Ag2HgSnTeS3 in Cm, electrons; r2SCAN + SOC (remark: The undoped crystal's own electrons and holes change the coefficient by 10 μV/K or more up to 10¹⁸ per cm³ at 300 K, up to 10¹⁹ at 600 K and up to 10¹⁹ at 900 K, and the second set's often at heavier doping and lower temperature too. Those values hang on the gap, and on giving electrons and holes the same relaxation time. r2SCAN usually makes a gap too narrow. HSE06 gives these bands a gap of 0.66 eV); (PF/τ)_max (300 K) 0.94 ×10¹⁰ W/(m K² s); (PF/τ)_max (600 K) 3.3 ×10¹⁰ W/(m K² s); (PF/τ)_max (900 K) 8.5 ×10¹⁰ W/(m K² s)